Task: estimate the r²SCAN+rVV10 result for BiSnNa2 (space group #57).
Answer: cell volume per atom 29.2 A^3/atom